Simulation summary

Formula  Symmetry  System  Theory  Remark  Result
monoclinic hafnium oxide  -  La_Hf-C_O pair, charge -1, at a 4-fold site of O, C1 symmetry, local vibrational mode: the only one, an asymmetric Hf-C-Hf stretch  r²SCAN  its lab check passed, but had no case like this  Δω_harm (¹²C→¹³C at defect C) -28.3 cm-1
wurtzite aluminum nitride  -  Nᵢ-Nᵢ pair, charge +1, C1 symmetry, local vibrational mode: the 2nd highest of 3, shared by the defect's N and N  r²SCAN  -  change in harmonic vibrational wavenumber upon ¹⁵N labeling of both ¹⁴N atoms in the defect -31.8 cm-1; change in harmonic vibrational wavenumber when one ¹⁴N lying 1.41 Å from the defect's nitrogen is replaced by ¹⁵N -7.2 cm-1
quartz-type germanium dioxide  -  P_Ge-N_O pair, charge 0, C1 symmetry, local vibrational mode: the 6th highest of 7, in a phonon gap  r²SCAN  its lab check passed, but had no case like this  isotopic shift in harmonic frequency on replacing the defect's ¹⁴N with ¹⁵N -2.1 cm-1
wurtzite ZnO  P63mc  N on O's site next to Na on Zn's site, charge +4, C1 symmetry, local vibrational mode: the 5th highest of 5 found about its light atoms, in a phonon gap  r²SCAN  its lab check passed, but had no case like this; further local modes may be missing  isotopic shift in harmonic frequency on replacing the defect's ¹⁴N with ¹⁵N -2.8 cm-1
cubic Y2O3  Ia-3  N on O's site next to interstitial H, charge 0, C1 symmetry, local vibrational mode: the highest of 3, mainly a stretch of N-H  r²SCAN  -  H→D isotope shift of the defect's harmonic vibrational frequency -884.4 cm-1; H/D wavenumber ratio in the harmonic approximation on deuteration of the defect 1.369; isotopic shift in harmonic frequency on replacing the defect's ¹⁴N with ¹⁵N -7.1 cm-1
wurtzite gallium nitride  -  B_Ga-B_Ga pair, charge +1, C1 symmetry, local vibrational mode: the 2nd highest of 13 found about its light atoms  r²SCAN  further local modes may be missing  harmonic isotope shift for ¹¹B → ¹⁰B at both B atoms of the defect 31.1 cm-1
m-zirconia  -  Si_Zr-La_Zr pair, charge -1, C1 symmetry, local vibrational mode: the 3rd highest of 3  r²SCAN  its lab check passed, but had no case like this; may lie within the host's longitudinal optical band  ²⁸Si→³⁰Si isotope shift of the harmonic frequency for the defect's Si atom -7.8 cm-1
hexagonal lanthanum oxide  P-3m1, no. 164  Si_La, charge +1, nearly C3v symmetry, local vibrational mode: the highest of 3, 2-fold degenerate  r²SCAN  its lab check passed, but had no case like this  ²⁸Si→³⁰Si isotope shift of the harmonic frequency for the defect's Si atom -13.6 cm-1
2H-molybdenum disulfide  -  Hᵢ-Re_Mo pair, 2H polytype, at the measured lattice, charge 0, Cs symmetry, local vibrational mode: the 3rd highest of 3, a bend or wag of H across its bond to S  r²SCAN  -  H→D isotope shift of the defect's harmonic vibrational frequency -200.5 cm-1; H/D wavenumber ratio in the harmonic approximation on deuteration of the defect 1.388; harmonic isotope shift for ³²S → ³⁴S at an S atom 1.39 Å from the defect's H -0.5 cm-1
HZO  Pc, no. 7  Ti_Hf-C_O pair, polar orthorhombic phase, Hf and Zr in alternate (001) planes, charge +2, at a 3-fold site of O, C1 symmetry, local vibrational mode: the only one  r²SCAN  its lab check passed, but had no case like this  Δω_harm (¹²C→¹³C at defect C) -26.7 cm-1
2H-tungsten disulfide  P6₃/mmc, no. 194  Nb_W-N_S pair, 2H polytype, at the measured lattice, charge 0, Cs symmetry, local vibrational mode: the highest of 5  r²SCAN  -  isotopic shift in harmonic frequency on replacing the defect's ¹⁴N with ¹⁵N -19.7 cm-1
α-alumina  -  Si_Al-Ca_Al pair, charge -2, C1 symmetry, local vibrational mode: the only one, mainly a stretch of O-Si  r²SCAN  its lab check passed, but had no case like this  ²⁸Si→³⁰Si isotope shift of the harmonic frequency for the defect's Si atom -5.3 cm-1; harmonic wavenumber shift Δν for ¹⁸O-for-¹⁶O substitution at one oxygen atom 1.66 Å from the defect's silicon -24.6 cm-1